{"formula": "rhombohedral Ba4RhO6(10-11) slab", "sg": "R-3c", "case": "terminated by a half layer of Rh over 2 O", "xc": "r2SCAN", "surface energy σ [J/m²]": 1.0}
{"formula": "GdCuO2", "sg": "R-3m", "case": "(01-15) surface, ending in half a plane of GdO2 over Cu", "xc": "r2SCAN", "surface energy σ [J/m²]": 1.1}
{"formula": "monoclinic V2Te9(110) slab", "sg": "C2/c", "case": "terminated by 2 Te over V", "xc": "r2SCAN+rVV10", "surface energy σ [J/m²]": 0.4}
{"formula": "NaBS2", "sg": "R-3c", "case": "(11-20) surface, ending in Na (out of Na2S) over NaS (out of Na2S) and S", "xc": "r2SCAN", "surface energy σ [J/m²]": 0.3}
{"formula": "Ni(O2)2F2", "sg": "Pca21", "case": "(110) surface, ending in O over O and O", "xc": "r2SCAN+rVV10", "surface energy σ [J/m²]": 0.1}
{"formula": "B33 HfPt(021) slab", "case": "terminated by Pt over Hf", "xc": "r2SCAN", "surface energy σ [J/m²]": 2.1}
{"formula": "TaS4", "sg": "C2/c", "case": "(11-1) surface, ending in 3 S over S", "xc": "r2SCAN+rVV10", "surface energy σ [J/m²]": 0.2}
{"formula": "monoclinic GeVTe6(20-1) slab", "sg": "C2/m", "case": "terminated by Te over Te and Te", "xc": "r2SCAN+rVV10", "surface energy σ [J/m²]": 0.2}
{"formula": "monoclinic Ba(SCN)2 (barium thiocyanate)", "sg": "C2/c", "case": "(001) surface, terminated by N over C", "xc": "r2SCAN", "surface energy σ [J/m²]": 0.2}
{"formula": "tetragonal YTiRuSi2(112) slab", "sg": "I-4m2", "case": "terminated by Si over YTiRu", "xc": "r2SCAN", "surface energy σ [J/m²]": 1.7}
{"formula": "orthorhombic CsSmSiS4(001) slab", "sg": "P2_12_12_1", "case": "terminated by Cs over S", "xc": "r2SCAN+rVV10", "surface energy σ [J/m²]": 0.2}
{"formula": "monoclinic FeV2S4(110) slab", "sg": "C2/m", "case": "terminated by S over V", "xc": "r2SCAN", "surface energy σ [J/m²]": 0.7}
{"formula": "monoclinic Ba3Se4I2(001) slab", "sg": "C2/c", "case": "terminated by a half layer of Se over I", "xc": "r2SCAN+rVV10", "surface energy σ [J/m²]": 0.5}
{"formula": "orthorhombic MnSc2TeO8(010) slab", "sg": "Cmmm", "case": "terminated by 2 O over MnSc2TeO4", "xc": "r2SCAN+U", "surface energy σ [J/m²]": 0.7}
{"formula": "monoclinic C14H14Cl2N4Pb(102) slab", "sg": "P2/c", "case": "terminated by H over H and CH2Cl", "xc": "r2SCAN+rVV10", "surface energy σ [J/m²]": 0.1}
{"formula": "tetragonal RuGa3(111) slab", "sg": "P4_2/mnm", "case": "terminated by a half layer of Ga over Ga", "xc": "r2SCAN", "surface energy σ [J/m²]": 1.4}
{"formula": "orthorhombic Mg2Au3Al(130) slab", "sg": "Cmmm", "case": "terminated by a half layer of Au over Au and Mg2Al", "xc": "r2SCAN", "surface energy σ [J/m²]": 1.2}
{"formula": "orthorhombic K2LiAlP2(011) slab", "sg": "Ibam", "case": "terminated by P over K", "xc": "r2SCAN", "surface energy σ [J/m²]": 0.6}
{"formula": "orthorhombic EuNiGe2(110) slab", "sg": "Cmcm", "case": "terminated by Eu over Ge", "xc": "r2SCAN", "surface energy σ [J/m²]": 1.1}
{"formula": "Sr6YSc(BO3)6", "sg": "R-3", "case": "(10-11) surface, ending in half a plane of ScO2 over O", "xc": "r2SCAN", "surface energy σ [J/m²]": 1.4}
{"formula": "monoclinic VF4 (vanadium(IV) fluoride)", "sg": "P2_1/c", "case": "(20-1) surface, terminated by F over F, F, V and F", "xc": "r2SCAN+U+rVV10", "surface energy σ [J/m²]": 0.4}
{"formula": "Ag5(PO4)Se", "sg": "P4/nmm", "case": "(001) surface, ending in Se over 4 Ag", "xc": "r2SCAN", "surface energy σ [J/m²]": 0.3}
{"formula": "Sr2AlGeP", "sg": "P21/m", "case": "(100) surface, ending in SrP over Sr", "xc": "r2SCAN+rVV10", "surface energy σ [J/m²]": 0.5}
{"formula": "Zr3Te4", "sg": "C2/m", "case": "(20-1) surface, ending in Te over Te and Zr", "xc": "r2SCAN+rVV10", "surface energy σ [J/m²]": 0.4}
{"formula": "Ba2Yb(BO3)2Cl", "sg": "P21/m", "case": "(101) surface, ending in Cl over 2 O", "xc": "r2SCAN", "surface energy σ [J/m²]": 0.5}
{"formula": "Ti5RhSb2", "sg": "I4/mcm", "case": "(100) surface, ending in Ti over Sb", "xc": "r2SCAN", "surface energy σ [J/m²]": 1.3}
{"formula": "hexagonal Cs3Nb2Br9(0001) slab", "sg": "P6_3/mmc", "case": "terminated by Cs over 3 Br", "xc": "r2SCAN+rVV10", "surface energy σ [J/m²]": 0.2}
{"formula": "β-gold monoselenide(001) slab", "sg": "C2/m", "case": "terminated by a half layer of Au over Se", "xc": "r2SCAN+rVV10", "surface energy σ [J/m²]": 0.5}
{"formula": "orthorhombic TiCoAs(210) slab", "sg": "Pnma", "case": "terminated by As over Ti", "xc": "r2SCAN", "surface energy σ [J/m²]": 1.7}
{"formula": "tetragonal Pt8Al21(100) slab", "sg": "I4_1/a", "case": "terminated by a half layer of Al over Al and Al", "xc": "r2SCAN", "surface energy σ [J/m²]": 1.5}
{"formula": "metavariscite (AlPO4·2H2O)", "case": "(010) surface, terminated by H over O and OH", "xc": "r2SCAN", "surface energy σ [J/m²]": 0.4}
{"formula": "YScO2S", "sg": "P4mm", "case": "(100) surface, ending in half a plane of YO over ScOS", "xc": "r2SCAN", "surface energy σ [J/m²]": 1.2}